| crystal | space group | system | functional | remark | result |
|---|---|---|---|---|---|
| CrB-type yttrium monosilicide | - | r2SCAN cell and atomic positions, with b > a > c | r2SCAN + Boltzmann transport with a constant relaxation time | this method missed its lab check on Hall coefficients for a constant mean free path; so anisotropic that a polycrystal's value can lie far from the mean | ordinary RH at 295 K (H ∥ a, low-field limit, negative if electron-like) 0.932 ×10⁻¹⁰ m³/C; ordinary low-field Hall coefficient RH for B ∥ b at 295 K (negative for electrons) 7.24 ×10⁻¹⁰ m³/C; RH (ordinary, B → 0, B ∥ c, T = 295 K, negative if electron-like) 5.15 ×10⁻¹⁰ m³/C; 295 K ordinary Hall coeff. (low field, avg. over directions, − for electrons, + for holes) 4.44 ×10⁻¹⁰ m³/C |
| AuCd3 | P63cm | at the r2SCAN equilibrium geometry | r2SCAN + Boltzmann transport with a constant relaxation time | this method missed its lab check on Hall coefficients for a constant mean free path | ordinary RH at 295 K (H ∥ a, low-field limit, negative if electron-like) 2.21 ×10⁻¹⁰ m³/C; RH (ordinary, B → 0, B ∥ c, T = 295 K, negative if electron-like) -0.050 ×10⁻¹⁰ m³/C; 295 K ordinary Hall coeff. (low field, avg. over directions, − for electrons, + for holes) 1.46 ×10⁻¹⁰ m³/C |
| anti-ThCr2Si2-type La2BiO2 | - | at the r2SCAN equilibrium geometry | HSE06 + Boltzmann transport with a constant mean free path | the same calculation in r2SCAN missed its lab check; so anisotropic that a polycrystal's value can lie far from the mean; numerically unsure, as it hardly conducts in one direction | ordinary RH at 295 K (H ∥ a, low-field limit, negative if electron-like) 4.81 ×10⁻¹⁰ m³/C; RH (ordinary, B → 0, B ∥ c, T = 295 K, negative if electron-like) -0.004 ×10⁻¹⁰ m³/C; 295 K ordinary Hall coeff. (low field, avg. over directions, − for electrons, + for holes) 3.20 ×10⁻¹⁰ m³/C |
| LaIr3B2 | P6/mmm | at the r2SCAN equilibrium geometry | r2SCAN + SOC + Boltzmann transport with a constant relaxation time | the same calculation in r2SCAN missed its lab check on Hall coefficients for a constant mean free path; so anisotropic that a polycrystal's value can lie far from the mean | ordinary RH at 295 K (H ∥ a, low-field limit, negative if electron-like) 6.36 ×10⁻¹⁰ m³/C; RH (ordinary, B → 0, B ∥ c, T = 295 K, negative if electron-like) 7.34 ×10⁻¹⁰ m³/C; 295 K ordinary Hall coeff. (low field, avg. over directions, − for electrons, + for holes) 6.69 ×10⁻¹⁰ m³/C |
| Li2RhGa | F-43m | at the r2SCAN equilibrium geometry | HSE06 + Boltzmann transport with a constant relaxation time | the same calculation in r2SCAN missed its lab check on Hall coefficients for a constant mean free path; the mean Hall coefficient's sign depends on the scattering that is assumed | low-field ordinary Hall constant at 295 K (positive if hole-like) 0.200 ×10⁻¹⁰ m³/C |
| silver subfluoride (Ag2F) | P-3m1 | r2SCAN structure | r2SCAN + Boltzmann transport with a constant relaxation time | this method missed its lab check on Hall coefficients for a constant mean free path; so anisotropic that a polycrystal's value can lie far from the mean | ordinary RH at 295 K (H ∥ a, low-field limit, negative if electron-like) -5.88 ×10⁻¹⁰ m³/C; RH (ordinary, B → 0, B ∥ c, T = 295 K, negative if electron-like) -2.86 ×10⁻¹⁰ m³/C; 295 K ordinary Hall coeff. (low field, avg. over directions, − for electrons, + for holes) -4.87 ×10⁻¹⁰ m³/C |
| titanium tin carbide MAX phase | - | at the r2SCAN equilibrium geometry | PBEsol + Boltzmann transport with a constant mean free path | the same calculation in r2SCAN missed its lab check; so anisotropic that a polycrystal's value can lie far from the mean | ordinary RH at 295 K (H ∥ a, low-field limit, negative if electron-like) -1.90 ×10⁻¹⁰ m³/C; RH (ordinary, B → 0, B ∥ c, T = 295 K, negative if electron-like) -1.19 ×10⁻¹⁰ m³/C; 295 K ordinary Hall coeff. (low field, avg. over directions, − for electrons, + for holes) -1.66 ×10⁻¹⁰ m³/C |
| LaCuSb2 | P4/nmm | at the r2SCAN equilibrium geometry | r2SCAN + SOC + Boltzmann transport with a constant mean free path | the same calculation in r2SCAN missed its lab check; without dispersion, so weakly bound layers or chains may lie too far apart; the mean Hall coefficient's sign depends on the scattering that is assumed; so anisotropic that a polycrystal's value can lie far from the mean | ordinary RH at 295 K (H ∥ a, low-field limit, negative if electron-like) 9.85 ×10⁻¹⁰ m³/C; RH (ordinary, B → 0, B ∥ c, T = 295 K, negative if electron-like) 4.12 ×10⁻¹⁰ m³/C; 295 K ordinary Hall coeff. (low field, avg. over directions, − for electrons, + for holes) 7.94 ×10⁻¹⁰ m³/C |